Q: What does rev-vdW-DF2 give for CCHCHC* → CHCHC* + C* on Ir(211) (remark: this method missed its lab check; a much lower path may exist)?
A: The E_a from the adsorbed reactant is 1.17 eV.

Task: estimate the optB88-vdW//rev-vdW-DF2 result for RuO₂* dissociation to RuO* + O* on O/Ru(0001) with an initial coverage of 3.9 O atoms/nm² (periodic surface cell of 1.02 square nanometres) (remark: the same calculation in rev-vdW-DF2 missed its lab check on clean surfaces' barriers; the layer rearranges into a higher form than its reference, and a lower one may exist).
Answer: E_a from the adsorbed reactant 0.50 eV and reverse barrier height, E_b,rev, from products at infinite separation on the surface 0.27 eV

Q: What does optB88-vdW//rev-vdW-DF2 give for surface decomposition of C₂H₅* to C₂H₄* + H* on the Al termination of Al₃Ta(110) (remark: the same calculation in rev-vdW-DF2 missed its lab check)?
A: The E_a from the adsorbed reactant is 1.27 eV.

Q: What does r2SCAN+rVV10//rev-vdW-DF2 give for breakdown of Mo(C₆H₆)(CO)* into Mo(CO)* and C₆H₆* on an Mo(110) surface carrying a preadsorbed O layer of 8.0 atoms per nm² (periodic surface cell of 1.12 square nanometres) (remark: the same calculation in rev-vdW-DF2 missed its lab check on clean surfaces' barriers; the layer rearranges into a higher form than its reference, and a lower one may exist; the barrier may be too high, as the path starts above the reactants' lowest state; only an estimate, as no saddle converged)?
A: The E_a from the adsorbed reactant is 2.20 eV and the reverse barrier height, E_b,rev, from products at infinite separation on the surface is 1.62 eV.

Task: estimate the r2SCAN+rVV10//rev-vdW-DF2 result for the reaction Ir(EtCp)* → Ir(cyclo[C(CHCH3)CHCHCHCH])* + H* on Si-terminated IrSi(011) (axes b < a < c) (remark: the same calculation in rev-vdW-DF2 missed its lab check; the barrier may be too low, as DFT didn't follow the whole path).
Answer: E_a from the adsorbed reactant 1.05 eV

Task: estimate the RPBE//rev-vdW-DF2 result for dissociation of adsorbed SiF₂I into adsorbed SiF₂ and an adsorbed I atom on Ni-terminated δ-Ni₂Si(100) (axes b < a < c) (remark: a bond is so stretched that an adsorbate may be little more than its pieces).
Answer: E_a from the adsorbed reactant 0.21 eV

Task: estimate the rev-vdW-DF2 result for the reaction Rh(cyclo[CH2CHCHCHCHCH])(MeCp)* → Rh(MeCp)* + cyclo[CH2CHCHCHCHCH]* on Rh(111) (remark: this method missed its lab check; the barrier may be too low, as DFT didn't follow the whole path; the barrier may be far too high, as the path may not begin at the reactant's lowest pose).
Answer: E_a from the adsorbed reactant 0.65 eV

Task: estimate the rev-vdW-DF2 result for I2* dissociation into 2 I* on the Si-terminated (112) surface of tetragonal MoSi₂ (remark: this method missed its lab check; the saddle is mainly another motion than the bond's breaking).
Answer: E_a from the adsorbed reactant 0.06 eV and TS energy vs. gas-phase reactant -1.21 eV

Q: What does RPBE//rev-vdW-DF2 give for loss of one I atom from adsorbed Al(C₂H₅)I₂ to the surface, forming Al(C₂H₅)I* and I*, on Al-terminated CuAl₂(001) (θ phase)?
A: The E_a from the adsorbed reactant is 0.21 eV and the TS energy vs. gas-phase reactant is -0.87 eV.

Q: What does RPBE//rev-vdW-DF2 give for the reaction CH₃C(CH₃)CH₃* → CH₃C(CH₂)CH₃* + H* on Ru/Si-terminated CsCl-type RuSi(110)?
A: The E_a from the adsorbed reactant is 0.47 eV.

Q: What does r2SCAN+rVV10//rev-vdW-DF2 give for the formation of MoOBr₂* and OH* from MoO(OH)Br₂* on the Mo/N-terminated (001) facet of β-phase Mo₂N (remark: the same calculation in rev-vdW-DF2 missed its lab check)?
A: The E_a from the adsorbed reactant is 1.02 eV.

Q: What does r2SCAN+rVV10//rev-vdW-DF2 give for the reaction Ta(NH3)Cl* → Ta(NH3)* + Cl* on N-terminated ε-TaN(10-11) (remark: the same calculation in rev-vdW-DF2 missed its lab check)?
A: The E_a from the adsorbed reactant is 0.61 eV.

Task: estimate the r2SCAN+rVV10//rev-vdW-DF2 result for SiF₂N(CH₃)₂ dissociation into N(CH₃)₂ and SiF₂ on the Si-terminated (011) surface of MnP-type RhSi (lattice axes b < a < c) (remark: the same calculation in rev-vdW-DF2 missed its lab check).
Answer: E_a from the adsorbed reactant 0.63 eV

Q: What does r2SCAN+rVV10//rev-vdW-DF2 give for the cleavage of one Br atom from adsorbed TiNBr to form TiN* and Br* on the N/Ti termination of TiN(100) (remark: the same calculation in rev-vdW-DF2 missed its lab check)?
A: The E_a from the adsorbed reactant is 1.23 eV.

Task: estimate the rev-vdW-DF2 result for the reaction AlH(CH3)Br* → Al(CH3)Br* + H* on Al/Sc-terminated Al3Sc(111) (remark: this method missed its lab check).
Answer: E_a from the adsorbed reactant 0.01 eV and TS energy vs. gas-phase reactant -1.78 eV

Task: estimate the optB88-vdW//rev-vdW-DF2 result for the reaction CNH2* → NH2* + C* on Si-terminated Mo3Si(110) (remark: the same calculation in rev-vdW-DF2 missed its lab check).
Answer: E_a from the adsorbed reactant 1.23 eV

Q: What does rev-vdW-DF2 give for SiO_ads → O_ads + Si_ads on tetragonal-phase WSi₂(112), Si-terminated (remark: this method missed its lab check)?
A: The E_a from the adsorbed reactant is 0.39 eV and the TS energy vs. gas-phase reactant is -2.06 eV.

Q: What does optB88-vdW//rev-vdW-DF2 give for the reaction Ni(dmap)2* → Ni(CH3N(CH3)CH2C(CH3)O)(dmap)* + H* on Al/Ni-terminated NiAl(110) (dmap: 1-dimethylamino-2-propoxide) (remark: the same calculation in rev-vdW-DF2 missed its lab check)?
A: The E_a from the adsorbed reactant is 1.44 eV and the TS energy vs. gas-phase reactant is -0.90 eV.

Task: estimate the r2SCAN+rVV10//rev-vdW-DF2 result for the AlH(CH₃)F* → Al(CH₃)F* + H* step on the Al-terminated γ-TiAl(110) slab (remark: the same calculation in rev-vdW-DF2 missed its lab check; the slab's lower magnetic state isn't used).
Answer: E_a from the adsorbed reactant 0.01 eV and TS energy vs. gas-phase reactant -2.12 eV

Q: What does rev-vdW-DF2 give for CHC(O)O(a) → CO₂(a) + CH(a) on the copper (111) surface (remark: this method missed its lab check)?
A: The E_a from the adsorbed reactant is 0.75 eV.

Q: What does RPBE//rev-vdW-DF2 give for Cl–H bond cleavage in adsorbed HCl, leaving Cl* and H*, on CoSi(100) with mixed Co/Si termination?
A: The E_a from the adsorbed reactant is 0.11 eV and the TS energy vs. gas-phase reactant is 0.07 eV.

Task: estimate the RPBE//rev-vdW-DF2 result for the reaction cyclo[CCHCHCHCH]* → CHCHCHCHC* on Si-terminated C54-TiSi2(111) (remark: the surface itself rearranges).
Answer: E_a from the adsorbed reactant 1.41 eV

Task: estimate the rev-vdW-DF2 result for the reaction AlH(CH3)2F* → Al(CH3)2F* + H* on Al/Ir-terminated IrAl(110) (remark: this method missed its lab check; a bond is so stretched that an adsorbate may be little more than its pieces).
Answer: E_a from the adsorbed reactant 0.14 eV